First-principles data

r2SCANh predicts that EuIG (europium iron garnet) has a calculated band gap of 1.62 eV. LAK predicts that beta-barium orthotitanate has a calculated band gap of 4.73 eV.